Calculated properties

According to PET-OMat-S (machine-learned potential), orthorhombic Ga$_5$P$_3$Sb$_2$ [Imm2, orthorhombic] has a ΔE$_f$ of -0.26 eV/atom.
According to DFT-r2SCAN, orthorhombic TiNb$_2$Ru$_6$Al$_3$ [Immm, orthorhombic] has a unit-cell edge length a of 4.328 Å, a lattice constant b of 6.119 Å, a lattice parameter c of 12.98 Å, a ρ$_{calc}$ of 8.898 g cm⁻³, a nearest-neighbor distance averaged over all atoms of 2.640 Å and a minimum interatomic distance of 2.634 Å.
At the DFT-HSE06 level, a (11-20)-oriented hexagonal VNiGa surface [P6$_3$/mmc, hexagonal] (t$_{film}$ = 6.2 Å) shows a mean density of states in a window of roughly ±0.2 eV centred on E$_F$ of 0.466 states/eV per atom.
According to HSE12s, the (100) surface of BaIrRhB2 [I-4m2] (5.8 Å film) has a mean density of states in a window of roughly ±0.2 eV centred on E$_F$ of 0.377 states/eV per atom.
At the DFT-HSE06 level, Sr substituting for K in KTaO3 [Pm-3m] (12.5% Sr) shows a calculated largest spacing between adjacent energy levels near the Fermi level of 3.583 eV and a calculated energy of the lowest unoccupied state relative to the highest occupied state of 0.000 eV. In the lab, undoped KTaO3 (perovskite, Pm-3m) shows a band gap of 3.5 eV.
At the DFT-HSE06 level, a neutral vacant Zn site (site 1 of 4) in monoclinic CaSc$_2$Zn$_9$ [C2/m, monoclinic] (36-atom cell, chemical potentials of the pure elements) (remark: doubtful: it includes the strain energy of another functional's geometry) shows an E$_{form}$ of 1.69 eV.
At the optPBE-vdW level, the (100) surface of HoRu2Si2 [I4/mmm] (4.1 Å film) shows a net magnetization of 0.70 μB/atom.
At the SCAN+rVV10 level, PtTeCl2 [P-1] shows a ΔE$_f$ of -0.66 eV/atom.
According to PET-OMAD-S (machine-learned potential), Au-site Cd in orthorhombic Sr$_2$AuGe$_3$ [Fmmm, orthorhombic] (site fraction 1/4) has a substitution energy E$_{sub}$ of 1.10 eV.
At the DFT-PBEsol level, P-site S (site 2 of 3) in monoclinic In$_6$N$_2$P$_3$Sb [Pm, monoclinic] (site fraction 1/6) shows a mean density of states in a window of roughly ±0.4 eV centred on E$_F$ of 0.181 states/eV per atom.
At the r2SCAN+rVV10 level, a (10-10)-oriented trigonal K$_2$Mg$_2$Si$_2$O$_7$ surface [P-31m, trigonal] (t$_{film}$ = 4.4 Å) shows an ionization energy of 4.42 eV.
At the DFT (LDA) level, tetragonal Cu$_2$AgIn$_2$Sn [P-4m2, tetragonal] shows a volume per atom of 18.9 Å^3/atom.
According to SevenNet-l3i5+D3(BJ) (machine-learned potential), monoclinic Al$_2$S$_2$Te [C2/m, monoclinic] has a volume per atom of 23.4 Å^3/atom.
At the DFT-HSE06 level, a (11-20)-oriented trigonal RaSb$_2$O$_6$ surface [P-31m, trigonal] (t$_{film}$ = 8.0 Å) shows an ionization energy of 7.97 eV.
According to DFT-r2SCAN, N substituting for O (site 1 of 2) in ScGe2TaO8 [I-4m2] (1 in 32) has a calculated energy of the lowest unoccupied state relative to the highest occupied state of 1.398 eV.
According to DFT-r2SCAN, the (001) surface of Rh2Ga5 [C2/c] (10.7 Å film) has an E$_{vac}$ − E$_F$ of 4.24 eV.
According to DFT (LDA), a (001)-oriented orthorhombic Ru$_4$Ni surface [Immm, orthorhombic] (t$_{film}$ = 13.1 Å) has an E$_{vac}$ − E$_F$ of 4.83 eV.
According to SevenNet-0 (machine-learned potential), a (101)-oriented Ruddlesden-Popper Sr$_3$Fe$_2$O$_6$ surface [I4/mmm, tetragonal] (t$_{film}$ = 3.7 Å) (remark: not the ground state) has a surface formation energy of 0.71 J/m^2.
At the PBEsol+U level, tetragonal Ba$_2$CuWO$_6$ [I4/mmm, tetragonal] (remark: doubtful) shows a largest atomic spin magnetic moment of 0.000 Bohr magnetons.
At the OFR2 level, Co6NiCu3 [P3m1] (remark: doubtful: it includes the strain energy of another functional's geometry) shows a ΔE$_f$ of 0.07 eV/atom.
At the DFT-PBEsol level, a film, in (11-20) orientation, of NiF$_3$ (nickel trifluoride) (ca. 10 Å thick, outermost fluorine exchanged for chlorine) shows an E$_{vac}$ − E$_{CBM}$ of 5.83 eV.
According to DFT-HSE06, a (110)-oriented tetragonal Au$_4$Al$_3$ surface [I4/mmm, tetragonal] (t$_{film}$ = 9.8 Å) has a mean density of states in a window of roughly ±0.2 eV centred on E$_F$ of 0.274 states/eV per atom.
According to SevenNet-0 (machine-learned potential), Bi-site Mn in tetragonal La$_2$BiSbTe$_2$ [P-4m2, tetragonal] (site fraction 1/4) has a substitution energy E$_{sub}$ of 1.33 eV.
At the SG4 level, Hf-site Au in hexagonal Hf$_2$S (dihafnium sulfide) [P6$_3$/mmc, hexagonal] (site fraction 1/16) shows a mean density of states in a window of roughly ±0.4 eV centred on E$_F$ of 0.483 states/eV per atom.